Calculated properties

Formula; System; Method; Remark; Result
β-phase Si3N4 (0001) surface functionalized with NH2 at 6.0 groups/nm² and NH at 6.0 groups/nm²; etch step (*N)2(*NH)SiF + HCl(g) + NH3(g) → (*N)2SiClF···*NH2 + NH3(g) (HCl adding across the Si-N back bond (to *NH), with NH3 as the proton's relay), 1.50 nm² slab model; HSE06-D3(BJ)//r2SCAN+rVV10; "r2SCAN+rVV10 missed its lab check on barriers; a higher saddle may lie on the way; the saddle covers only a later part of the step"; "activation barrier (from the start of the path) 2.55 eV; transition-state energy (relative to the separated reactants) 1.23 eV"
H-covered Si(001)-(2×1) with rebonded SB step edges, apart from the reacting sites; reaction Si2H6(g) → Si2H5* + H* (dissociative adsorption) at the two atoms of the upper terrace's last dimer (bare Si and bare Si), lateral cell area of 4.73 nm²; r2SCAN+rVV10; "this method missed its lab check on barriers; a bare dimer is flat rather than buckled in some state"; "activation barrier (from the adsorbed state) 0.12 eV; transition-state energy (relative to the separated reactants) -0.24 eV; reverse barrier 2.14 eV; overall barrier (largest rise from any state to a later one) 0.12 eV"